Calculated properties

At the r2SCAN+rVV10 level, an unsupported GaN(100) film (NaCl structure, Fm-3m, 8 cation layers) (2×2 supercell, 3 H2O adsorbed on each surface per 36 Å² cell) (remark: not checked against measurements; it may have no barrier to the lower form; only metastable) shows a spacing between cation layers 1 and 2 (counted from the surface, mean of both faces) of 2.152 Å, a spacing between cation layers 2 and 3 (counted from the surface, mean of both faces) of 2.106 Å, a spacing between cation layers 3 and 4 (counted from the surface, mean of both faces) of 2.107 Å and a spacing between cation layers 4 and 5 (counted from the surface, mean of both faces) of 2.105 Å.